Relaxed structures from a DFT study of As on Mo's site in free-standing monolayer 2H-MoS2

They can include metastable forms and reference structures, such as a clean host or a free molecule. Learned potentials proposed many of the starting structures, and made any amorphous part.

A slab (AsMo35S72, net moment 1 μB), relaxed in HSE06:
108
Lattice="18.902 0 0 -9.451 16.3696 0 0 0 19" pbc="T T F"
S -1.585 4.617 7.935
S 1.586 4.617 7.935
S -3.155 7.294 7.948
S 0 7.302 7.949
S 3.155 7.293 7.948
S -4.716 9.994 7.947
S -1.572 10.006 7.948
S 1.572 10.006 7.948
S 4.716 9.994 7.947
S -6.272 12.698 7.944
S -3.133 12.717 7.949
S 0 12.724 7.947
S 3.134 12.717 7.949
S 6.273 12.698 7.944
S -4.657 15.431 7.936
S 4.658 15.431 7.936
S -1.558 15.451 7.947
S 1.558 15.451 7.947
S 3.144 1.816 7.974
S 6.309 1.817 7.952
S 9.451 1.818 7.951
S 12.593 1.817 7.952
S 15.759 1.817 7.974
S 0 1.917 8
S 4.729 4.549 7.954
S 7.877 4.545 7.952
S 11.025 4.545 7.952
S 14.173 4.55 7.954
S 6.302 7.271 7.951
S 9.451 7.268 7.951
S 12.601 7.271 7.951
S 7.87 9.988 7.953
S 11.032 9.988 7.953
S 9.451 12.702 7.951
S -7.785 15.429 7.989
S 7.786 15.428 7.988
Mo 4.733 2.728 9.5
Mo 7.879 2.726 9.5
Mo 11.023 2.726 9.5
Mo 14.169 2.728 9.5
Mo -1.595 2.841 9.5
Mo 1.595 2.841 9.5
Mo -3.157 5.487 9.5
Mo 0 5.495 9.5
Mo 3.157 5.487 9.5
Mo 6.303 5.455 9.5
Mo 9.451 5.453 9.5
Mo 12.599 5.455 9.5
Mo -4.726 8.186 9.5
Mo -1.578 8.199 9.5
Mo 1.578 8.199 9.5
Mo 4.726 8.186 9.5
Mo 7.875 8.174 9.5
Mo 11.027 8.174 9.5
Mo -6.281 10.893 9.499
Mo -3.143 10.904 9.5
Mo 0 10.912 9.5
Mo 3.143 10.904 9.5
Mo 6.281 10.893 9.499
Mo 9.451 10.893 9.499
Mo -4.698 13.623 9.499
Mo -1.564 13.633 9.5
Mo 1.565 13.633 9.499
Mo 4.698 13.623 9.5
Mo 7.851 13.563 9.499
Mo 11.051 13.563 9.499
Mo -6.197 16.322 9.5
Mo 6.197 16.322 9.5
As 9.45 16.274 9.496
Mo -3.119 16.358 9.499
Mo 0 16.365 9.499
Mo 3.119 16.359 9.499
S 3.144 1.817 11.026
S 6.309 1.816 11.047
S 9.451 1.817 11.048
S 12.593 1.816 11.047
S 15.758 1.817 11.026
S 0 1.917 10.999
S 4.729 4.55 11.046
S 7.877 4.545 11.047
S 11.025 4.545 11.047
S 14.173 4.55 11.045
S 6.302 7.271 11.048
S 9.451 7.268 11.048
S 12.6 7.271 11.048
S 7.87 9.988 11.046
S 11.032 9.988 11.046
S -3.133 12.717 11.05
S 3.134 12.717 11.05
S 9.451 12.703 11.047
S -7.786 15.429 11.01
S 7.785 15.429 11.01
S -1.586 4.617 11.065
S 1.586 4.617 11.065
S -3.155 7.294 11.052
S 0 7.303 11.05
S 3.155 7.294 11.052
S -4.716 9.995 11.052
S -1.572 10.006 11.052
S 1.572 10.006 11.052
S 4.717 9.995 11.052
S -6.273 12.698 11.054
S 0 12.725 11.052
S 6.273 12.698 11.054
S -4.657 15.43 11.063
S 4.657 15.431 11.063
S -1.558 15.451 11.051
S 1.558 15.451 11.051

A slab (AsMo35S72, charge -1), relaxed in r2SCAN+rVV10:
108
Lattice="19.0338 0 0 -9.5169 16.4837 0 0 0 19" pbc="T T F"
S 6.355 1.83 7.947
S 9.52 1.832 7.945
S 12.685 1.83 7.947
S -1.594 4.638 7.933
S 1.598 4.637 7.933
S 4.763 4.587 7.947
S 7.934 4.58 7.945
S 11.105 4.58 7.945
S 14.276 4.587 7.947
S -3.171 7.344 7.94
S 3.176 7.344 7.94
S 6.347 7.327 7.945
S 9.519 7.326 7.945
S 12.692 7.327 7.945
S 0.003 7.351 7.942
S -4.741 10.065 7.939
S -1.579 10.077 7.94
S 1.584 10.077 7.94
S 4.746 10.065 7.94
S 7.928 10.069 7.947
S 11.111 10.069 7.947
S -6.296 12.784 7.933
S -3.149 12.81 7.942
S 0.003 12.816 7.94
S 3.154 12.809 7.942
S 6.302 12.784 7.933
S -4.701 15.548 7.933
S 4.705 15.548 7.933
S -1.568 15.561 7.94
S 1.573 15.561 7.94
S 3.179 1.835 7.957
S 15.862 1.834 7.959
S 0.003 1.918 7.989
S 9.52 12.818 7.958
S -7.853 15.526 7.989
S 7.858 15.525 7.99
As 0.001 0 9.5
Mo 7.937 2.748 9.5
Mo 11.103 2.748 9.5
Mo -1.615 2.837 9.5
Mo 1.623 2.836 9.5
Mo 4.767 2.752 9.5
Mo 14.273 2.751 9.5
Mo -3.173 5.528 9.5
Mo 0.002 5.531 9.5
Mo 3.178 5.528 9.5
Mo 6.349 5.498 9.5
Mo 9.519 5.495 9.5
Mo 12.69 5.498 9.5
Mo -4.752 8.245 9.5
Mo 4.757 8.245 9.5
Mo 7.932 8.24 9.5
Mo 11.107 8.24 9.5
Mo -1.584 8.256 9.5
Mo 1.589 8.256 9.5
Mo -6.315 10.971 9.5
Mo -3.158 10.982 9.5
Mo 0.002 10.99 9.5
Mo 3.163 10.982 9.5
Mo 6.321 10.971 9.5
Mo 9.52 10.984 9.5
Mo -7.867 13.665 9.5
Mo -4.725 13.719 9.5
Mo -1.571 13.731 9.5
Mo 1.576 13.731 9.5
Mo 4.73 13.719 9.5
Mo 7.873 13.664 9.5
Mo -6.249 16.47 9.5
Mo -3.14 16.471 9.5
Mo 0.002 16.48 9.5
Mo 3.145 16.471 9.5
Mo 6.254 16.468 9.5
S 3.179 1.835 11.043
S 15.862 1.834 11.042
S 0.003 1.918 11.011
S 9.52 12.818 11.042
S -7.853 15.526 11.011
S 7.858 15.525 11.011
S 6.354 1.83 11.053
S 9.52 1.832 11.056
S 12.685 1.83 11.053
S -1.594 4.638 11.067
S 1.598 4.637 11.067
S 4.763 4.587 11.053
S 7.934 4.58 11.055
S 11.105 4.58 11.055
S 14.277 4.587 11.053
S -3.171 7.344 11.061
S 3.176 7.344 11.061
S 6.347 7.327 11.056
S 9.519 7.326 11.055
S 12.692 7.327 11.056
S 0.003 7.351 11.058
S -4.741 10.065 11.061
S -1.579 10.077 11.06
S 1.583 10.077 11.06
S 4.746 10.064 11.061
S 7.928 10.069 11.053
S 11.111 10.069 11.053
S -6.296 12.784 11.067
S -3.149 12.81 11.058
S 0.002 12.816 11.06
S 3.154 12.809 11.058
S 6.302 12.784 11.067
S -4.701 15.548 11.067
S 4.705 15.548 11.067
S -1.568 15.561 11.061
S 1.573 15.561 11.061

A slab (AsMo35S72, charge -1), relaxed in HSE06:
108
Lattice="18.902 0 0 -9.451 16.3696 0 0 0 19" pbc="T T F"
S -1.586 4.605 7.94
S 1.586 4.603 7.941
S -3.151 7.293 7.949
S 3.151 7.293 7.95
S -4.711 9.994 7.949
S 4.71 9.994 7.95
S -6.257 12.693 7.94
S 6.257 12.694 7.94
S -4.671 15.441 7.94
S 4.669 15.44 7.94
S -1.56 15.452 7.949
S 1.559 15.451 7.949
S 3.161 1.825 7.963
S 6.311 1.816 7.956
S 9.451 1.818 7.955
S 12.592 1.816 7.957
S 15.743 1.823 7.965
S -0.001 1.897 8.004
S 7.877 4.547 7.955
S 11.025 4.547 7.955
S 4.728 4.557 7.957
S 14.174 4.556 7.957
S 0 7.297 7.953
S 6.3 7.275 7.955
S 9.451 7.274 7.955
S 12.602 7.275 7.955
S -1.57 10.006 7.95
S 1.57 10.006 7.95
S 7.869 9.996 7.956
S 11.033 9.996 7.956
S -3.132 12.721 7.952
S 0 12.726 7.95
S 3.131 12.72 7.952
S 9.45 12.72 7.964
S -7.808 15.42 8.003
S 7.808 15.422 8.004
As 0.006 -0.002 9.497
Mo 4.735 2.733 9.5
Mo 7.88 2.729 9.502
Mo 11.022 2.729 9.502
Mo 14.168 2.733 9.5
Mo -1.613 2.816 9.499
Mo 1.615 2.814 9.499
Mo -3.153 5.49 9.501
Mo 0 5.488 9.501
Mo 3.153 5.489 9.501
Mo 6.303 5.459 9.502
Mo 9.451 5.456 9.502
Mo 12.599 5.459 9.502
Mo -4.722 8.187 9.502
Mo -1.576 8.198 9.502
Mo 1.576 8.198 9.502
Mo 4.721 8.187 9.502
Mo 7.874 8.181 9.502
Mo 11.028 8.181 9.502
Mo -6.274 10.894 9.501
Mo -3.14 10.906 9.502
Mo 0 10.913 9.502
Mo 3.139 10.905 9.502
Mo 6.273 10.894 9.501
Mo 9.451 10.902 9.5
Mo -7.821 13.563 9.498
Mo -4.699 13.625 9.5
Mo -1.564 13.635 9.502
Mo 1.563 13.635 9.502
Mo 4.697 13.625 9.501
Mo 7.821 13.564 9.499
Mo -6.206 16.361 9.498
Mo -3.121 16.355 9.501
Mo 0 16.365 9.502
Mo 3.12 16.355 9.501
Mo 6.205 16.358 9.499
S 3.159 1.824 11.034
S 6.309 1.816 11.046
S 9.451 1.818 11.049
S 12.593 1.816 11.046
S 15.744 1.822 11.033
S -0.001 1.895 10.991
S 7.877 4.547 11.049
S 11.025 4.547 11.049
S 4.728 4.556 11.046
S 14.174 4.555 11.046
S 6.3 7.275 11.049
S 9.451 7.274 11.049
S 12.601 7.275 11.049
S 7.869 9.997 11.046
S 11.032 9.997 11.046
S 9.451 12.722 11.034
S -7.81 15.421 10.992
S 7.809 15.423 10.991
S -1.586 4.603 11.06
S 1.585 4.601 11.06
S -3.151 7.293 11.054
S 0 7.296 11.051
S 3.151 7.292 11.054
S -4.711 9.994 11.054
S -1.571 10.006 11.054
S 1.57 10.006 11.054
S 4.711 9.994 11.054
S -6.259 12.695 11.06
S -3.133 12.722 11.05
S 0 12.726 11.054
S 3.132 12.721 11.051
S 6.258 12.695 11.06
S -4.674 15.442 11.059
S 4.671 15.441 11.06
S -1.561 15.452 11.054
S 1.559 15.452 11.054

A slab (AsMo35S72, charge -2, net moment 1 μB), relaxed in r2SCAN+rVV10:
108
Lattice="19.0338 0 0 -9.5169 16.4837 0 0 0 19" pbc="T T F"
S 6.352 1.828 7.948
S 9.521 1.831 7.946
S 12.69 1.828 7.948
S 0.003 1.928 7.948
S -1.587 4.628 7.934
S 1.595 4.627 7.935
S 4.76 4.585 7.948
S 7.934 4.579 7.946
S 11.108 4.58 7.946
S 14.281 4.585 7.948
S -3.167 7.342 7.941
S 0.004 7.35 7.941
S 3.175 7.342 7.941
S 6.347 7.328 7.946
S 9.521 7.328 7.946
S 12.695 7.328 7.946
S -4.741 10.068 7.941
S -1.577 10.077 7.94
S 1.585 10.077 7.94
S 4.748 10.068 7.941
S 7.929 10.074 7.948
S 11.112 10.074 7.948
S -6.302 12.793 7.934
S -3.149 12.81 7.941
S 0.004 12.816 7.94
S 3.156 12.81 7.941
S 6.309 12.793 7.934
S -7.844 15.521 7.949
S -4.711 15.55 7.935
S 4.718 15.55 7.934
S -1.57 15.56 7.941
S 1.577 15.56 7.941
S 3.175 1.832 7.958
S 15.867 1.831 7.958
S 9.521 12.824 7.958
S 7.853 15.522 7.95
As 0.006 0.002 9.5
Mo 7.936 2.747 9.5
Mo 11.105 2.747 9.5
Mo 14.276 2.75 9.5
Mo -1.612 2.826 9.5
Mo 1.62 2.825 9.5
Mo 4.766 2.75 9.5
Mo -3.167 5.525 9.5
Mo 0.004 5.531 9.5
Mo 3.175 5.524 9.5
Mo 6.348 5.498 9.5
Mo 9.521 5.496 9.5
Mo 12.694 5.498 9.5
Mo -4.749 8.246 9.5
Mo 4.757 8.246 9.5
Mo 7.932 8.242 9.5
Mo 11.109 8.242 9.5
Mo -1.582 8.257 9.5
Mo 1.589 8.257 9.5
Mo -6.315 10.977 9.5
Mo -3.156 10.984 9.5
Mo 0.004 10.99 9.5
Mo 3.164 10.984 9.5
Mo 6.323 10.977 9.5
Mo 9.521 10.987 9.5
Mo -7.874 13.673 9.5
Mo -4.725 13.72 9.5
Mo -1.571 13.73 9.5
Mo 1.578 13.73 9.5
Mo 4.732 13.72 9.5
Mo 7.882 13.673 9.5
Mo -6.259 16.472 9.5
Mo -3.144 16.469 9.5
Mo 0.004 16.479 9.5
Mo 3.151 16.469 9.5
Mo 6.267 16.471 9.5
S 3.175 1.832 11.043
S 15.867 1.831 11.042
S 9.521 12.824 11.042
S 7.853 15.522 11.05
S 6.352 1.828 11.053
S 9.521 1.831 11.055
S 12.69 1.828 11.052
S 0.003 1.928 11.052
S -1.588 4.628 11.066
S 1.595 4.627 11.066
S 4.76 4.585 11.053
S 7.934 4.579 11.054
S 11.108 4.579 11.054
S 14.281 4.585 11.052
S -3.167 7.342 11.059
S 0.004 7.35 11.059
S 3.175 7.342 11.06
S 6.347 7.328 11.055
S 9.521 7.328 11.054
S 12.695 7.328 11.055
S -4.741 10.068 11.059
S -1.577 10.077 11.06
S 1.585 10.077 11.06
S 4.748 10.068 11.059
S 7.929 10.074 11.052
S 11.112 10.074 11.052
S -6.302 12.793 11.066
S -3.149 12.81 11.059
S 0.004 12.816 11.06
S 3.156 12.81 11.059
S 6.309 12.793 11.065
S -7.845 15.521 11.051
S -4.711 15.55 11.065
S 4.718 15.55 11.065
S -1.57 15.56 11.059
S 1.577 15.56 11.059

A slab (AsMo35S72, charge -2, net moment 1 μB), relaxed in HSE06:
108
Lattice="18.902 0 0 -9.451 16.3696 0 0 0 19" pbc="T T F"
S -1.578 4.595 7.942
S 1.585 4.593 7.943
S -3.145 7.292 7.948
S 0.004 7.297 7.949
S 3.152 7.291 7.948
S -4.708 9.999 7.948
S -1.567 10.008 7.947
S 1.574 10.008 7.947
S 4.715 9.999 7.948
S -6.26 12.705 7.942
S -3.129 12.723 7.949
S 0.003 12.727 7.948
S 3.137 12.723 7.949
S 6.268 12.705 7.943
S -4.68 15.444 7.943
S 4.686 15.444 7.943
S -1.56 15.453 7.948
S 1.566 15.453 7.948
S 3.156 1.821 7.966
S 6.309 1.816 7.955
S 9.455 1.818 7.953
S 12.6 1.816 7.955
S 15.754 1.821 7.967
S 0.003 1.912 7.962
S 7.879 4.548 7.953
S 11.03 4.548 7.953
S 4.728 4.555 7.955
S 14.181 4.555 7.955
S 6.303 7.278 7.952
S 9.455 7.277 7.953
S 12.607 7.278 7.953
S 7.873 10.003 7.955
S 11.036 10.003 7.955
S 9.454 12.732 7.967
S -7.793 15.415 7.962
S 7.802 15.417 7.964
As 0.009 0.003 9.505
Mo 4.735 2.733 9.5
Mo 7.882 2.729 9.499
Mo 11.027 2.729 9.499
Mo 14.174 2.733 9.5
Mo -1.606 2.806 9.501
Mo 1.613 2.805 9.501
Mo -3.146 5.487 9.499
Mo 0.004 5.49 9.5
Mo 3.153 5.487 9.499
Mo 6.305 5.461 9.499
Mo 9.455 5.458 9.499
Mo 12.605 5.461 9.499
Mo -4.717 8.189 9.499
Mo -1.571 8.199 9.499
Mo 1.578 8.199 9.499
Mo 4.724 8.189 9.499
Mo 7.877 8.184 9.499
Mo 11.032 8.184 9.499
Mo -6.271 10.9 9.499
Mo -3.135 10.908 9.499
Mo 0.003 10.914 9.499
Mo 3.142 10.908 9.499
Mo 6.278 10.9 9.499
Mo 9.455 10.908 9.5
Mo -7.823 13.575 9.501
Mo -4.694 13.627 9.5
Mo -1.561 13.636 9.499
Mo 1.567 13.636 9.499
Mo 4.701 13.627 9.5
Mo 7.831 13.575 9.501
Mo -6.215 16.363 9.501
Mo -3.122 16.356 9.499
Mo 0.003 16.365 9.499
Mo 3.128 16.356 9.499
Mo 6.222 16.362 9.501
S 3.157 1.822 11.035
S 6.31 1.816 11.043
S 9.454 1.818 11.045
S 12.599 1.816 11.044
S 15.753 1.822 11.035
S 0.003 1.914 11.042
S 7.879 4.548 11.044
S 11.03 4.548 11.045
S 4.728 4.555 11.043
S 14.181 4.555 11.044
S 0.004 7.298 11.049
S 6.303 7.278 11.045
S 9.455 7.277 11.044
S 12.607 7.278 11.045
S 7.873 10.002 11.044
S 11.036 10.002 11.043
S -3.129 12.723 11.049
S 3.136 12.723 11.049
S 9.455 12.73 11.034
S -7.791 15.414 11.042
S 7.8 15.416 11.04
S -1.578 4.596 11.058
S 1.585 4.595 11.057
S -3.145 7.292 11.05
S 3.152 7.292 11.05
S -4.708 9.998 11.05
S -1.567 10.008 11.05
S 1.574 10.008 11.05
S 4.715 9.998 11.05
S -6.259 12.704 11.058
S 0.003 12.727 11.05
S 6.267 12.704 11.057
S -4.679 15.444 11.057
S 4.685 15.444 11.058
S -1.559 15.453 11.05
S 1.566 15.453 11.05

A slab (AsMo35S72, charge +1, net moment 2 μB), relaxed in rev-vdW-DF2:
108
Lattice="19.0201 0 0 -9.5101 16.4719 0 0 0 19" pbc="T T F"
S 3.171 1.831 7.947
S 6.349 1.833 7.932
S 9.51 1.833 7.93
S 12.67 1.833 7.932
S 15.848 1.83 7.947
S -1.599 4.642 7.916
S 1.598 4.642 7.917
S 4.762 4.582 7.932
S 7.927 4.577 7.931
S 11.092 4.577 7.931
S 14.257 4.582 7.932
S -3.175 7.337 7.927
S -0.001 7.345 7.929
S 3.174 7.337 7.927
S 6.342 7.319 7.93
S 9.509 7.317 7.931
S 12.677 7.319 7.93
S -4.744 10.054 7.927
S -1.582 10.068 7.927
S 1.58 10.068 7.927
S 4.743 10.053 7.927
S 7.922 10.056 7.932
S 11.097 10.056 7.932
S -6.29 12.766 7.916
S -3.15 12.799 7.929
S -0.001 12.806 7.927
S 3.148 12.799 7.929
S 6.288 12.766 7.916
S 9.51 12.81 7.947
S -4.691 15.535 7.916
S 4.69 15.535 7.917
S -1.569 15.552 7.927
S 1.568 15.552 7.927
S -0.001 1.945 7.961
S -7.826 15.499 7.961
S 7.825 15.499 7.961
As -0.001 -0.001 9.501
Mo 9.509 0.001 9.5
Mo 4.763 2.75 9.5
Mo 7.929 2.747 9.5
Mo 11.09 2.747 9.5
Mo 14.256 2.75 9.5
Mo -1.611 2.848 9.5
Mo 1.61 2.848 9.5
Mo -3.181 5.518 9.5
Mo -0.001 5.524 9.5
Mo 3.179 5.518 9.5
Mo 6.344 5.493 9.5
Mo 9.509 5.49 9.5
Mo 12.675 5.493 9.5
Mo -1.588 8.248 9.5
Mo 1.587 8.248 9.5
Mo 4.756 8.235 9.5
Mo 7.924 8.23 9.5
Mo 11.095 8.23 9.5
Mo 14.263 8.235 9.5
Mo -6.322 10.958 9.5
Mo -3.162 10.973 9.5
Mo -0.001 10.981 9.5
Mo 3.16 10.973 9.5
Mo 6.321 10.958 9.5
Mo 9.509 10.971 9.5
Mo -7.85 13.653 9.5
Mo -4.727 13.71 9.5
Mo -1.574 13.723 9.5
Mo 1.573 13.723 9.5
Mo 4.726 13.71 9.5
Mo 7.849 13.652 9.5
Mo -6.239 16.443 9.5
Mo 6.237 16.443 9.5
Mo -3.142 16.466 9.5
Mo 3.14 16.466 9.5
S -0.001 1.945 11.039
S -7.826 15.499 11.039
S 7.825 15.499 11.039
S 3.171 1.83 11.053
S 6.349 1.833 11.068
S 9.51 1.833 11.07
S 12.67 1.833 11.068
S 15.848 1.83 11.053
S -1.599 4.642 11.083
S 1.598 4.642 11.083
S 4.762 4.582 11.068
S 7.927 4.577 11.069
S 11.092 4.577 11.069
S 14.257 4.582 11.068
S -3.175 7.337 11.073
S -0.001 7.345 11.071
S 3.174 7.337 11.073
S 6.342 7.319 11.07
S 9.509 7.317 11.069
S 12.677 7.319 11.07
S -4.744 10.053 11.073
S -1.582 10.068 11.073
S 1.58 10.068 11.073
S 4.743 10.054 11.073
S 7.922 10.056 11.068
S 11.097 10.056 11.068
S -6.29 12.766 11.084
S -3.15 12.799 11.071
S -0.001 12.806 11.073
S 3.148 12.799 11.071
S 6.288 12.766 11.083
S 9.509 12.81 11.053
S -4.691 15.535 11.083
S 4.69 15.535 11.084
S -1.569 15.552 11.073
S 1.568 15.552 11.073

A slab (AsMo35S72, net moment 1 μB), relaxed in rev-vdW-DF2:
108
Lattice="19.0201 0 0 -9.5101 16.4719 0 0 0 19" pbc="T T F"
S 6.346 1.828 7.932
S 9.51 1.829 7.931
S 12.674 1.828 7.932
S -1.596 4.647 7.916
S 1.596 4.647 7.916
S 4.758 4.576 7.934
S 7.926 4.573 7.932
S 11.094 4.573 7.932
S 14.262 4.576 7.934
S -3.175 7.338 7.927
S 0 7.348 7.929
S 3.175 7.338 7.927
S 6.341 7.316 7.931
S 9.51 7.314 7.931
S 12.679 7.316 7.931
S -4.745 10.055 7.926
S -1.582 10.069 7.927
S 1.581 10.069 7.927
S 4.745 10.055 7.926
S 7.92 10.052 7.933
S 11.1 10.052 7.933
S -6.305 12.774 7.924
S -3.151 12.796 7.929
S 0 12.804 7.927
S 3.151 12.796 7.928
S 6.305 12.773 7.924
S 9.51 12.789 7.934
S -4.687 15.528 7.917
S -1.568 15.548 7.927
S 1.568 15.548 7.927
S 4.687 15.528 7.917
S 3.159 1.827 7.953
S 15.861 1.827 7.952
S 0 1.952 7.965
S -7.824 15.512 7.96
S 7.824 15.512 7.96
Mo 4.76 2.742 9.5
Mo 7.928 2.743 9.5
Mo 11.093 2.743 9.5
Mo 14.26 2.742 9.5
Mo -1.606 2.857 9.5
Mo 1.606 2.857 9.5
Mo -3.177 5.521 9.5
Mo 0 5.53 9.5
Mo 3.177 5.521 9.5
Mo 6.342 5.489 9.5
Mo 9.51 5.486 9.5
Mo 12.679 5.489 9.5
Mo -4.755 8.236 9.5
Mo -1.588 8.25 9.5
Mo 1.588 8.25 9.5
Mo 4.755 8.237 9.5
Mo 7.925 8.226 9.5
Mo 11.095 8.226 9.5
Mo -6.32 10.959 9.5
Mo -3.162 10.972 9.5
Mo 0 10.98 9.5
Mo 3.162 10.972 9.5
Mo 6.32 10.959 9.5
Mo 9.51 10.964 9.5
Mo -4.725 13.707 9.5
Mo -1.574 13.719 9.5
Mo 1.574 13.719 9.5
Mo 4.725 13.707 9.5
Mo 7.89 13.651 9.499
Mo 11.13 13.652 9.499
Mo -6.24 16.425 9.5
Mo 6.24 16.425 9.5
As 9.51 16.406 9.498
Mo -3.14 16.462 9.5
Mo 0 16.468 9.5
Mo 3.14 16.462 9.5
S 3.159 1.827 11.047
S 15.861 1.827 11.047
S 0 1.953 11.036
S -7.824 15.512 11.038
S 7.825 15.512 11.038
S 6.347 1.828 11.067
S 9.51 1.829 11.068
S 12.674 1.828 11.067
S -1.596 4.647 11.084
S 1.596 4.647 11.084
S 4.758 4.576 11.065
S 7.926 4.573 11.068
S 11.094 4.573 11.067
S 14.262 4.576 11.065
S -3.175 7.339 11.072
S 0 7.349 11.071
S 3.175 7.339 11.072
S 6.341 7.316 11.068
S 9.51 7.314 11.068
S 12.679 7.316 11.068
S -4.745 10.055 11.073
S -1.582 10.069 11.072
S 1.581 10.069 11.072
S 4.745 10.056 11.073
S 7.92 10.052 11.066
S 11.1 10.052 11.066
S -6.306 12.774 11.075
S -3.151 12.796 11.071
S 0 12.804 11.072
S 3.151 12.796 11.071
S 6.306 12.774 11.075
S 9.51 12.789 11.064
S -4.687 15.528 11.083
S -1.568 15.548 11.072
S 1.568 15.548 11.072
S 4.687 15.528 11.082

A slab (AsMo35S72, charge -1), relaxed in rev-vdW-DF2:
108
Lattice="19.0201 0 0 -9.5101 16.4719 0 0 0 19" pbc="T T F"
S 3.172 1.831 7.946
S 6.347 1.828 7.935
S 9.51 1.83 7.933
S 12.674 1.828 7.935
S 15.849 1.831 7.947
S -1.596 4.637 7.92
S 1.595 4.636 7.921
S 4.756 4.582 7.935
S 7.925 4.576 7.934
S 11.094 4.576 7.934
S 14.264 4.582 7.935
S -3.171 7.339 7.927
S 0 7.346 7.93
S 3.171 7.339 7.927
S 6.339 7.321 7.933
S 9.51 7.32 7.934
S 12.68 7.321 7.933
S -4.74 10.056 7.927
S -1.58 10.069 7.928
S 1.579 10.069 7.928
S 4.739 10.056 7.927
S 7.92 10.062 7.935
S 11.1 10.061 7.935
S -6.292 12.771 7.92
S -3.149 12.799 7.93
S 0 12.805 7.928
S 3.148 12.799 7.93
S 6.292 12.771 7.921
S 9.51 12.81 7.947
S -4.697 15.535 7.921
S -1.569 15.549 7.927
S 1.568 15.548 7.927
S 4.696 15.535 7.921
S 0 1.936 7.968
S -7.833 15.504 7.968
S 7.832 15.503 7.969
As 19.018 -0.001 9.5
Mo 4.76 2.748 9.5
Mo 7.928 2.745 9.5
Mo 11.092 2.745 9.5
Mo 14.26 2.748 9.5
Mo -1.615 2.837 9.5
Mo 1.616 2.835 9.5
Mo -3.174 5.524 9.5
Mo 0 5.528 9.5
Mo 3.173 5.524 9.5
Mo 6.341 5.493 9.5
Mo 9.51 5.49 9.5
Mo 12.678 5.493 9.5
Mo -4.751 8.238 9.5
Mo 4.751 8.238 9.5
Mo 7.923 8.233 9.5
Mo 11.096 8.233 9.5
Mo -1.586 8.25 9.5
Mo 1.585 8.25 9.5
Mo -6.313 10.961 9.5
Mo -3.158 10.973 9.5
Mo 0 10.981 9.5
Mo 3.158 10.973 9.5
Mo 6.313 10.961 9.5
Mo 9.51 10.975 9.5
Mo -7.861 13.655 9.5
Mo -4.723 13.707 9.5
Mo -1.572 13.72 9.5
Mo 1.572 13.72 9.5
Mo 4.722 13.707 9.5
Mo 7.861 13.654 9.5
Mo -6.246 16.454 9.5
Mo -3.139 16.458 9.5
Mo -0.001 16.467 9.5
Mo 3.138 16.458 9.5
Mo 6.245 16.452 9.5
S 0 1.936 11.031
S -7.833 15.504 11.032
S 7.833 15.503 11.032
S 3.172 1.831 11.054
S 6.346 1.828 11.065
S 9.51 1.83 11.067
S 12.674 1.828 11.065
S 15.849 1.831 11.053
S -1.596 4.637 11.08
S 1.595 4.636 11.079
S 4.756 4.582 11.065
S 7.925 4.576 11.067
S 11.094 4.576 11.067
S 14.264 4.582 11.065
S -3.171 7.339 11.073
S 0 7.345 11.071
S 3.17 7.339 11.073
S 6.339 7.321 11.067
S 9.51 7.32 11.067
S 12.68 7.321 11.067
S -4.74 10.056 11.073
S -1.58 10.069 11.073
S 1.579 10.069 11.073
S 4.739 10.056 11.073
S 7.92 10.062 11.065
S 11.1 10.062 11.065
S -6.292 12.771 11.079
S -3.149 12.799 11.07
S 0 12.805 11.073
S 3.148 12.799 11.071
S 6.292 12.771 11.079
S 9.511 12.81 11.054
S -4.697 15.535 11.079
S -1.569 15.548 11.073
S 1.568 15.548 11.073
S 4.696 15.535 11.08
